When FeZrSr₂O₆ (#225) is calculated with PET-OMat-S (machine-learned potential) (remark: without LO-TO splitting), the top optical phonon is 804 cm⁻¹.
When Co₂CaSi₂N (#139) is calculated with HSE06 (remark: without LO-TO splitting), the top optical phonon is 984 cm⁻¹.